First-principles data

## YPd3Ge [P4mm]
PET-MAD-S 1.6 (machine-learned potential) results
polycrystalline shear modulus in the Voigt-Reuss-Hill approximation: 37.75 GPa
aggregate Young's modulus Y (VRH): 102.2 GPa
elastic stiffness constant C11: 165.6 GPa
elastic stiffness constant C12: 68.52 GPa
elastic stiffness constant C13: 101.3 GPa
elastic stiffness constant C33: 182.1 GPa

## tungsten phosphide (WP) [I41md], on the lattice of TaP
PET-MAD-S 1.6 (machine-learned potential) results
polycrystalline shear modulus in the Voigt-Reuss-Hill approximation: 84.72 GPa
aggregate Young's modulus Y (VRH): 217.1 GPa
elastic stiffness constant C11: 296.1 GPa
elastic stiffness constant C12: 117.7 GPa
elastic stiffness constant C13: 103.6 GPa
elastic stiffness constant C33: 252.8 GPa

## GeSi6Sn5 [P3m1]
GFN1-xTB (tight binding) results
polycrystalline shear modulus in the Voigt-Reuss-Hill approximation: 19.30 GPa
aggregate Young's modulus Y (VRH): 52.41 GPa
elastic stiffness constant C11: 80.52 GPa
elastic stiffness constant C12: 46.95 GPa
elastic stiffness constant C13: 46.76 GPa
elastic stiffness constant C33: 120.5 GPa

## Hg6STe5 [P-4m2]
PET-MAD-S 1.6 (machine-learned potential) results
polycrystalline shear modulus in the Voigt-Reuss-Hill approximation: 12.73 GPa
aggregate Young's modulus Y (VRH): 34.58 GPa
elastic stiffness constant C11: 62.97 GPa
elastic stiffness constant C12: 22.67 GPa
elastic stiffness constant C13: 36.01 GPa
elastic stiffness constant C33: 49.68 GPa

## KO6Sn2Y [Fm-3m]
DFT (PBEsol) results
polycrystalline shear modulus in the Voigt-Reuss-Hill approximation: 91.75 GPa
aggregate Young's modulus Y (VRH): 232.9 GPa
E − E(Amm2): 172.5 meV/atom
Poisson's ratio νH in the Hill approximation: 0.269
vL (polycrystal): 7.008 km s⁻¹

## sodium antimonate (NaSbO3) [Pm-3m]
MACE-MPA-0 (machine-learned potential) results
polycrystalline shear modulus in the Voigt-Reuss-Hill approximation: 99.61 GPa
aggregate Young's modulus Y (VRH): 244.3 GPa
E − E(Pnma): 70.95 meV/atom
Poisson's ratio νH in the Hill approximation: 0.226
vL (polycrystal): 7.405 km s⁻¹
shear sound speed (polycrystalline): 4.405 km s⁻¹

## NiPtSi4Zr2 [Pm]
SevenNet-l3i5 (machine-learned potential) results
polycrystalline shear modulus in the Voigt-Reuss-Hill approximation: 41.21 GPa
aggregate Young's modulus Y (VRH): 110.1 GPa
Poisson's ratio νH in the Hill approximation: 0.336
vL (polycrystal): 4.944 km s⁻¹
shear sound speed (polycrystalline): 2.456 km s⁻¹
Debye temperature from elastic wave velocities: 321.2 K

## HfN2W [P-6m2]
SevenNet-l3i5 (machine-learned potential) results
remark: doubtful: it relaxed to a cell whose proportions differ from the given one's by over 8%
polycrystalline shear modulus in the Voigt-Reuss-Hill approximation: 80.13 GPa
aggregate Young's modulus Y (VRH): 223.8 GPa
elastic stiffness constant C11: 416.4 GPa
elastic stiffness constant C12: 285.0 GPa
elastic stiffness constant C13: 353.4 GPa
elastic stiffness constant C33: 530.1 GPa

## Ni3Cu3Sn2 [Pmm2]
PET-OMat-S (machine-learned potential) results
polycrystalline shear modulus in the Voigt-Reuss-Hill approximation: 44.32 GPa
aggregate Young's modulus Y (VRH): 120.0 GPa
Poisson's ratio νH in the Hill approximation: 0.354
vL (polycrystal): 4.604 km s⁻¹
shear sound speed (polycrystalline): 2.191 km s⁻¹
Debye temperature from elastic wave velocities: 307.5 K

## CdGe2Mg3N8Si2 [P1]
PET-OMat-S (machine-learned potential) results
polycrystalline shear modulus in the Voigt-Reuss-Hill approximation: 91.94 GPa
aggregate Young's modulus Y (VRH): 230.0 GPa
Poisson's ratio νH in the Hill approximation: 0.251
vL (polycrystal): 7.942 km s⁻¹
shear sound speed (polycrystalline): 4.581 km s⁻¹
Debye temperature from elastic wave velocities: 664.8 K

## InN4Sc3 [Cmmm]
DFT (PBE) results
polycrystalline shear modulus in the Voigt-Reuss-Hill approximation: 126.5 GPa
aggregate Young's modulus Y (VRH): 310.2 GPa
Poisson's ratio νH in the Hill approximation: 0.226
vL (polycrystal): 8.179 km s⁻¹
shear sound speed (polycrystalline): 4.865 km s⁻¹

## ZnAl2O4 spinel [Fd-3m]
DFT (PBEsol) results
polycrystalline shear modulus in the Voigt-Reuss-Hill approximation: 103.7 GPa
aggregate Young's modulus Y (VRH): 265.7 GPa
elastic stiffness constant C11: 290.9 GPa
elastic stiffness constant C12: 157.4 GPa
elastic stiffness constant C44: 139.4 GPa
lab value: shear modulus = 95.1 GPa (gahnite, Voigt-Reuss-Hill average, Brillouin scattering), Young's modulus = 230 GPa (ceramic), C11 = 295 GPa (spinel, single crystal, 298 K, Brillouin scattering), C12 = 163 GPa (spinel, single crystal, 298 K, Brillouin scattering), C44 = 139 GPa (spinel, single crystal, 298 K, Brillouin scattering)

## GaInSb2 [P3m1]
PET-OMat-S+D3(BJ) (machine-learned potential) results
polycrystalline shear modulus in the Voigt-Reuss-Hill approximation: 20.46 GPa
aggregate Young's modulus Y (VRH): 52.94 GPa
elastic stiffness constant C11: 71.01 GPa
elastic stiffness constant C12: 31.86 GPa
elastic stiffness constant C13: 22.93 GPa
elastic stiffness constant C33: 88.42 GPa

## Cd2ZnSeTe2 [P3m1]
PET-OMAD-S (machine-learned potential) results
polycrystalline shear modulus in the Voigt-Reuss-Hill approximation: 16.25 GPa
aggregate Young's modulus Y (VRH): 43.55 GPa
elastic stiffness constant C11: 68.25 GPa
elastic stiffness constant C12: 32.84 GPa
elastic stiffness constant C13: 30.95 GPa
elastic stiffness constant C33: 82.69 GPa

## In5GaP6 [P31m]
PET-OMAD-S (machine-learned potential) results
polycrystalline shear modulus in the Voigt-Reuss-Hill approximation: 31.50 GPa
aggregate Young's modulus Y (VRH): 81.56 GPa
elastic stiffness constant C11: 109.7 GPa
elastic stiffness constant C12: 48.81 GPa
elastic stiffness constant C13: 37.16 GPa
elastic stiffness constant C33: 129.8 GPa

## N4PbSi2 [Cc]
PET-OMAD-S (machine-learned potential) results
polycrystalline shear modulus in the Voigt-Reuss-Hill approximation: 83.05 GPa
aggregate Young's modulus Y (VRH): 217.4 GPa

## GeIr8Si7 [Cm]
MACE-MPA-0 (machine-learned potential) results
polycrystalline shear modulus in the Voigt-Reuss-Hill approximation: 89.90 GPa
aggregate Young's modulus Y (VRH): 233.4 GPa
Poisson's ratio νH in the Hill approximation: 0.298
vL (polycrystal): 4.937 km s⁻¹
shear sound speed (polycrystalline): 2.647 km s⁻¹
Debye temperature from elastic wave velocities: 359.9 K

## CMn2ReSn [P4/mmm]
MACE-MPA-0 (machine-learned potential) results
polycrystalline shear modulus in the Voigt-Reuss-Hill approximation: 63.56 GPa
aggregate Young's modulus Y (VRH): 164.4 GPa
elastic stiffness constant C11: 190.8 GPa
elastic stiffness constant C12: 85.52 GPa
elastic stiffness constant C13: 74.52 GPa
elastic stiffness constant C33: 391.8 GPa

## LaScSi2O7 [C2]
MACE-MPA-0 (machine-learned potential) results
polycrystalline shear modulus in the Voigt-Reuss-Hill approximation: 57.00 GPa
aggregate Young's modulus Y (VRH): 149.6 GPa
Poisson's ratio νH in the Hill approximation: 0.312
vL (polycrystal): 7.166 km s⁻¹
shear sound speed (polycrystalline): 3.743 km s⁻¹
Debye temperature from elastic wave velocities: 529.4 K

## Co4GaMn2Si [R-3m]
MACE-MPA-0 (machine-learned potential) results
polycrystalline shear modulus in the Voigt-Reuss-Hill approximation: 101.1 GPa
aggregate Young's modulus Y (VRH): 256.8 GPa
elastic stiffness constant C11: 353.9 GPa
elastic stiffness constant C12: 115.7 GPa
elastic stiffness constant C13: 86.10 GPa
elastic stiffness constant C33: 389.7 GPa

## Cs2F6InRb [Fm-3m]
MACE-MPA-0 (machine-learned potential) results
polycrystalline shear modulus in the Voigt-Reuss-Hill approximation: 13.35 GPa
aggregate Young's modulus Y (VRH): 34.69 GPa
elastic stiffness constant C11: 59.34 GPa
elastic stiffness constant C12: 13.59 GPa
elastic stiffness constant C44: 9.16 GPa
Poisson's ratio νH in the Hill approximation: 0.299

## Co3Fe2Ni [Pmm2]
MACE-MPA-0 (machine-learned potential) results
polycrystalline shear modulus in the Voigt-Reuss-Hill approximation: 58.30 GPa
aggregate Young's modulus Y (VRH): 156.3 GPa

## Cd3SSeTe [P3m1], on the lattice of Hg3SSeTe
SevenNet-0 (machine-learned potential) results
polycrystalline shear modulus in the Voigt-Reuss-Hill approximation: 11.88 GPa
aggregate Young's modulus Y (VRH): 32.00 GPa
elastic stiffness constant C11: 52.53 GPa
elastic stiffness constant C12: 26.32 GPa
elastic stiffness constant C13: 24.48 GPa
elastic stiffness constant C33: 58.21 GPa

## C3Ge2PbSi4 [P3m1]
MACE-MPA-0 (machine-learned potential) results
polycrystalline shear modulus in the Voigt-Reuss-Hill approximation: 31.08 GPa
aggregate Young's modulus Y (VRH): 81.75 GPa
elastic stiffness constant C11: 201.4 GPa
elastic stiffness constant C12: 72.23 GPa
elastic stiffness constant C13: 32.44 GPa
elastic stiffness constant C33: 77.15 GPa